Calculated properties

## free-standing (110) slab of monoclinic (P21/c) Hf₀.₅Zr₀.₅O₂ with 8 cation layers, Hf and Zr in alternate planes, with 3 × (O added as a peroxide) on each face per 38 Å² cell
one-shot HSE06 on r2SCAN+rVV10 orbitals and geometries results
remark: this method missed its lab check; the k-mesh can miss a band edge
ionisation energy from the bulk band edge (face with the higher vacuum level): 9.16 eV
IE from the bulk valence band edge (lower-E_vac face): 8.66 eV

## the reaction Al(N(CH3)2)3* → Al(N(CH3)2)2* + N(CH3)2* on Al/Ru-terminated RuAl(110)
rev-vdW-DF2 results
Al-N separation at the saddle point for the dissociating bond: 2.25 Å
magnitude of the imaginary frequency at the transition state in the rigid-slab approximation: 71 cm⁻¹
Bader charge on the adsorbate in the transition state (net): 0.02 e
ZPE(TS) − ZPE(reactant state): 0.00 eV

## H-covered Ge(001)-2×1, reaction Ge2H6(g) + H* → GeH3* + GeH4(g) (exchange with a surface group; the molecule's Ge atom gives one of its own H atoms to the leaving group, and takes the surface's) at a surface Sn atom next to Ge, 2.56 nm² cell
r2SCAN+rVV10 results
remark: not checked against measurements; a lower path may exist; the path's product lies well above the lowest
reverse barrier from the adsorbed products: 0.73 eV

## TaN (space group P-62m), Al diffusion via vacancies, on Ta's site, paired with a vacancy of Ta
r2SCAN results
remark: not checked against measurements; activation energies built on it missed their lab check
migration energy in the (001) plane: 3.68 eV
upper-bound activation energy for migration in three dimensions: 4.78 eV
maximum saddle-point energy of the dopant-moving jumps, with the lowest dopant–vacancy pair as zero: 0.50 eV

## InP (space group F-43m), ordered alloy formed by replacing 1 out of every 8 In atoms with Mg, neutral In7MgP8 cell of symmetry F-43m, in tension along [111], other stresses relaxed
HSE06 on r2SCAN geometries results
remark: not checked against measurements; a rough estimate, from a coarse k-mesh; earlier instabilities weren't tested
ideal tensile strength estimated at the r2SCAN peak strain: 12.2 GPa

## O on C's site with added H near the interface of nitrided SiO2 on the polar faces of 4H-SiC, 3.3 Å into the 4H-SiC from interface 1, the Si face, (0001), of 4H-SiC against nitrided SiO2
HISS results
remark: one site in one model; shallow levels aren't counted
stable charge state at the VBM of 4H-SiC: 3 e
most stable charge state when E_F lies at the CBM of 4H-SiC: -1 e

## amorphous HfO2 on amorphous InGa3Zn2O8, Ga vacancy with added H (charge -2; 3.0 Å into the amorphous InGa3Zn2O8 from the interface; nearest its centre are H at 0.4 Å, O at 1.2 Å and O at 1.9 Å) in a stack
PBEsol on HSE06 geometries results
remark: atoms' shifts narrowly missed their lab check; one small model of the interface; includes a wider rearrangement of the stack; an unsure alignment
defect-induced Ga 2p core-level binding energy shift (initial-state approximation, mean of 2 atoms at 3.3 Å from the defect centre): -0.48 eV
defect-induced O 1s BE shift in the initial-state approximation (one atom, 3.3 Å from the defect center): -0.17 eV
defect-induced O 1s BE shift in the initial-state approximation (one atom, 3.5 Å from the defect center): -0.40 eV
defect-induced Hf 4f BE shift in the initial-state approximation (one atom, 3.7 Å from the defect center): 0.07 eV
defect-induced Ga 2p BE shift in the initial-state approximation (one atom, 3.9 Å from the defect center): -0.09 eV

## Nb₄N₃ (space group I4/mmm), La diffusion via vacancies, on Nb's site, paired with a vacancy of Nb
optB86b-vdW on r2SCAN geometries results
remark: not checked against measurements; activation energies built on it missed their lab check
migration energy in the (001) plane: 3.26 eV
upper-bound activation energy for migration in three dimensions: 4.54 eV
maximum saddle-point energy of the dopant-moving jumps, with the lowest dopant–vacancy pair as zero: 3.08 eV

## amorphous indium-gallium oxide (2:1 In:Ga), O atom (bonded to 2 In and 1 Ga at 1.89 to 2.18 Å), defect-free, quenched sample 7
r2SCAN results
remark: such values missed their lab check; a learned potential made the glass
¹⁷O quadrupole coupling constant (C_Q): 3.40 MHz
η_Q: 0.20

## polar orthorhombic (Pca21) HfO2 with Sr on 6.25% of the cation sites and W on 6.25% of the cation sites, stress-free, one quasi-random Hf28Sr2W2O64 cell, single domain, axis 1 the long one and 3 along the polarization as counted from fluorite
r2SCAN+rVV10 results
remark: not checked against measurements
stiffness tensor element c44: 89 GPa
stiffness tensor element c55: 85 GPa
stiffness tensor element c66: 122 GPa

## interfacial diffusion of N at the Rh(111)/α-quartz SiO₂(0001) coincidence interface with O termination, matched at 13:4 surface cells, rotated by 13.9°, SiO2 strained by -1.5% and -1.5%
RPBE results
remark: the same calculation in r2SCAN missed its lab check; an idealized interface; some host atoms leave their sites in the lowest form
N interstitial migration barrier along [-101]: 0.93 eV
N interstitial migration barrier along [1-21]: 0.93 eV

## surface-hydroxylated α-Al₂O₃(0001) with bridge-bonded OH at an areal density of 15.3 nm⁻², band of the O-H stretch of hydrogen-bonded OH bonded to two Al and Hf (2 modes per cell) at the reacting site after the step O-H* + HfBr4 → O-HfBr3* + HBr, 1.4 nm² cell
rev-vdW-DF2 results
remark: not checked against measurements; the product may have lower forms
I_IR per cell (E ⊥ surface): 13 km/mol

## amorphous indium-gallium oxide (3:1 In:Ga), In atom (bonded to 6 O; 3.58 Å from the defect) at an O vacancy holding one H (charge -1; as H on metal; the missing O was bonded to 3 In and 1 Ga; nearest metals Ga at 1.7 Å, In at 1.9 Å, In at 2.4 Å, In at 2.5 Å and In at 3.6 Å)
HSE06 on r2SCAN geometries results
remark: such values missed their lab check, which had only other elements; a learned potential made the glass; it may ionize in a larger cell; metals trap two of the electrons, and in HSE06 such forms are almost never as stable as charge +1
¹¹⁵In quadrupolar coupling constant C_Q: -152 MHz

## O-deficient, Ho-doped monoclinic ZrO₂ (P21/c), 18.8% of cation sites holding Ho and 4.69% of O sites empty for charge neutrality, stress-free, one quasi-random Zr26Ho6O61 cell
r2SCAN+rVV10 results
density: 6.258 g/cm³
effective IR-active phonon frequency: 336 cm⁻¹

## CH₂* on hfac-precovered Rh(111) (1.3 hfac/nm²), 1.57 nm² cell, hfac: hexafluoroacetylacetonate
RPBE//rev-vdW-DF2 results
remark: the same calculation in rev-vdW-DF2 missed its lab check on clean surfaces
formation energy ΔE_f with respect to gaseous CH₄ and H₂: 1.22 eV

## first transition state in the aqueous cleavage of the Si-O bond of SiF-O at a bridgehead of the cage Si(OSiH2O)3SiH (a cluster model of SiO2) by HF, 3 further explicit waters, etchant at 1 mol/L, associative path; at this point: Si-F forms and H transfer
B3LYP-D4/C-PCM results
d(Si–O) for the bond to the leaving group: 1.627 Å
imaginary-mode frequency ν_i (magnitude): 235 cm⁻¹
Si-F distance (forming bond): 2.268 Å
entering group–reaction centre–leaving group angle: 80 degrees

## bare (001) surface of monoclinic HfO₂, Si atom (in Cl3Si; bonded to 3 Cl, and to O of the surface) of reacted SiCl4 (split into Cl3Si (on Hf and O) and Cl (on Hf)), coverage 0.95 per nm²
r2SCAN ΔSCF on r2SCAN+rVV10 geometries results
remark: not checked against measurements; the surface is metastable, as it has a lower form; includes a rearrangement of the slab; other products may be lower
Si 2p3/2 binding energy shift relative to Si bonded to 4 Cl in gas-phase SiCl₄: -1.07 eV
initial-state component of the Si 2p3/2 binding energy shift with respect to Si coordinated by 4 Cl atoms in gaseous SiCl₄: -0.05 eV
core-hole screening part of the Si 2p3/2 CLS relative to Si coordinated to 4 Cl in an isolated SiCl₄ molecule: -1.02 eV

## amorphous In-Ga-Zn oxide (In:Ga:Zn = 10:1:1), O atom (bonded to 2 In and 1 Ga at 1.93 to 2.13 Å), defect-free, quenched sample 5
r2SCAN results
remark: such values missed their lab check; a learned potential made the glass
¹⁷O quadrupole coupling constant (C_Q): -4.18 MHz
η_Q: 0.22

## a 5-atom Zn cluster on monolayer MoTe2, lowest form found, unreacted with the surface
PBEsol results
remark: the same calculation in r2SCAN+rVV10 missed its lab check
island binding energy per atom with respect to well-separated adatoms (> 0 if bound): 0.36 eV
E_detach (one atom to an isolated adatom): 0.55 eV
E_f/atom, referenced to the bulk metal: 1.02 eV
E_b = (E_slab + n E_atom − E_cluster/slab)/n: 0.56 eV
E_frag (3 + 2 atoms, fragments adsorbed): 0.65 eV

## amorphous mixed oxide of indium, gallium and zinc in the atomic proportions 2:1:3, Zn atom (bonded to 4 O; to 5 O without the defect; 2.13 Å from the defect) at interstitial H (charge -1; as a hydroxyl; nearest metals Zn at 2.1 Å, Zn at 2.3 Å, Zn at 2.4 Å, In at 2.5 Å and In at 2.7 Å)
HSE06 on r2SCAN geometries results
remark: such values missed their lab check; a learned potential made the glass; the structure isn't a minimum in HSE06; metals trap two of the electrons, and in HSE06 such forms are almost never as stable as charge +1; includes a lasting rearrangement of the glass
⁶⁷Zn NQCC (C_Q): -20.2 MHz

## Sn single atom on defective free-standing 1H-WSe₂ monolayer with a four-atom vacancy (1 W + 3 neighbouring Se) cut from the upper side, at its deepest site
r2SCAN+rVV10 results
out-of-plane position relative to the sheet center plane: 0.16 Å
Bader charge on the Sn atom: 0.51 e
site-projected moment of Sn (Hirshfeld scheme): 0.00 μB
total spin moment of the cell: 0.0 μB
shortest Sn–Se interatomic distance: 2.65 Å
shortest Sn–W interatomic distance: 2.81 Å

## NbAl₃ (space group I4/mmm), Ga diffusion via vacancies, on Al's site, paired with a vacancy of Al
r2SCAN results
QTAIM charge of Ga in the ground-state configuration: -0.96 e
μ(Ga) in the lowest-energy state: 0 μB
defect relaxation volume in the ground state: -3.0 Å3
minimum Ga-Al distance in the ground state: 2.66 Å
minimum Ga-Nb distance in the ground state: 2.84 Å

## amorphous indium-gallium oxide (1:2 In:Ga), O atom (bonded to 3 Ga; 2.58 Å from the defect) at an O vacancy holding one H (charge -1; as H on metal; the missing O was bonded to 1 In and 2 Ga; nearest metals Ga at 1.7 Å, Ga at 1.9 Å, In at 2.2 Å, In at 3.2 Å and Ga at 3.5 Å)
r2SCAN results
remark: such values missed their lab check; a learned potential made the glass; the structure isn't a minimum in HSE06; metals trap two of the electrons, and in HSE06 such forms are almost never as stable as charge +1
¹⁷O quadrupole coupling constant (C_Q): 6.72 MHz
η_Q: 0.28

## gaseous SiH2(OH2), name: aquadihydridosilicon
G0W0@ωB97X-D3(BJ)//ωB97X-D3(BJ) results
remark: not checked against measurements
BE of occupied level 6 (levels counted from the highest, degeneracies grouped): 21.1 eV
BE of occupied level 7 (levels counted from the highest, degeneracies grouped): 34.7 eV

## amorphous mixed oxide of indium, gallium and zinc in the atomic proportions 1:1:2, O atom (neighbours Ga at 1.85 Å (which has 4 O), Zn at 1.90 Å (4 O), Ga at 1.94 Å (3 O); 3.09 Å from the defect) at an O vacancy holding one H (charge -1; as H on metal; the missing O was bonded to 1 Ga and 2 Zn; nearest metals Zn at 1.6 Å, Ga at 1.7 Å, Zn at 2.1 Å, Zn at 3.2 Å and Ga at 3.3 Å)
LAK on r2SCAN geometries results
remark: such values missed their lab check; a learned potential made the glass; it may ionize in a larger cell; metals trap two of the electrons, and in HSE06 such forms are almost never as stable as charge +1
¹⁷O quadrupole coupling constant (C_Q): 4.89 MHz
η_Q: 0.51

## bare (-111) surface of monoclinic ZrO₂, F atom (bonded to Zr of the surface) of reacted ClF3 (split into ClF (on O and Zr) and 2 × F (on Zr)), coverage 0.75 per nm²
r2SCAN ΔSCF on r2SCAN+rVV10 geometries results
remark: not checked against measurements; other products may be lower
F 1s core-electron binding-energy shift relative to molecular ClF₃ in the gas phase, F bound to Cl, mean over 3 atoms: -4.48 eV
initial-state F 1s core-level shift vs. F bonded to Cl in gas-phase ClF₃, averaged over 3 such atoms: -3.13 eV
fluorine 1s shift, final-state (screening) part, relative to F bonded to Cl in gaseous ClF₃, averaged over 3 such atoms: -1.35 eV

## w-AlN:Y with Y at 33.3% of cation sites, (0001) film at -2% biaxial strain, one quasi-random Al32Y16N48 cell, uniform polarization reversal through the layered hexagonal structure
PBEsol results
remark: the same calculation in r2SCAN+rVV10 missed its lab check; real films switch at far lower fields
homogeneous-switching coercive field from the path's steepest slope, forward: 35.7 MV/cm
homogeneous-switching coercive field from the path's steepest slope, backward: 35.8 MV/cm

## loss of one H atom from adsorbed CH₃CH₂OH to the Mo(110) surface, leaving CH₂CH₂OH* and H*, at a C₆H₆ precoverage of 1.7 per nm², 1.75 nm² cell
r2SCAN+rVV10//rev-vdW-DF2 results
remark: the same calculation in rev-vdW-DF2 missed its lab check on clean surfaces' barriers; the clean surface's cell may differ in width
TS energy shift, covered minus clean surface, gas-referenced: 0.28 eV

## ZrO₂ in the antipolar Pbca structure with a cation-site Ce doping level of 12.5%, clamped to the polar phase's (111) plane at -2% biaxial strain, in its own lowest orientation, one quasi-random Zr28Ce4O64 cell
r2SCAN results
remark: not checked against measurements
energy relative to the polar orthorhombic Pca2_1 film: -6.3 meV per formula unit

## reaction Ir(cod)(Cp)* → Ir(cyclo[CCH2CH2CHCHCH2CH2CH])(Cp)* + H* on Ir(111) precovered with 5.6 CO per nm², 1.61 nm² cell, cod: 1,5-cyclooctadiene
harmonic transition-state theory on rev-vdW-DF2 results
remark: this method missed its lab check on clean surfaces' barriers; any barrier to entering the layer is left out; may be too fast, as any rise to the separated fragments isn't counted
log10(reaction probability per collision from the gas) at 300 °C, site blocking by the layer ignored: -1.0

## a-InGaZnO₄ (cooling rate 3 K/ps), Zn atom (with a share of the trapped electrons; neighbours O at 1.96, 2.07 and 2.16 Å; nearest metal Ga at 2.42 Å; 1.78 Å from the defect) at an O vacancy with one H 2.2 Å away (charge -1; as H on metal; the missing O was bonded to 1 In, 1 Ga and 2 Zn; the metals nearest to the vacant site are Ga at 1.7 Å, Zn at 1.8 Å, Zn at 2.3 Å, In at 2.4 Å and Zn at 2.9 Å)
HSE06 ΔSCF on r2SCAN geometries results
remark: not checked against measurements; a learned potential made the glass; metals trap two of the electrons, and in HSE06 such forms are almost never as stable as charge +1; without the cell's charged background, about 0.2 eV higher per unit of positive charge
Zn 2p core-level binding energy shift relative to the Zn average in the defect-free film: -0.05 eV

## hexagonal La₂O₃, point defect N_O, net spin 0 μB at charge +1 and 1 μB at charge 0, in a metastable form at charge 0
DD-r2SCAN results
remark: one charge is never the lowest (negative U); such values missed their lab check
Franck–Condon relaxation energy in charge state +1 after a vertical transition from charge state 0: 1.16 eV
Huang-Rhys parameter for charge state +1, from the relaxed geometry of charge state 0: 47
1D effective phonon energy ħΩ, charge +1, +1/0 CCD: 20 meV
Franck–Condon relaxation energy in charge state 0 after a vertical transition from charge state +1: 1.14 eV
Huang-Rhys parameter for charge state 0, from the relaxed geometry of charge state +1: 46
1D effective phonon energy ħΩ, charge 0, +1/0 CCD: 20 meV